First-principles data

gaseous SbI⁻, doublet, anion of: antimony monoiodide by ωB97X-D3(BJ) → Sb–I separation 2.764 Å
gaseous SbI3, name: antimony triiodide by ωB97X-D3(BJ) → central atom–ligand distance d(Sb–I) 2.663 Å, iodine–antimony–iodine angle 98 °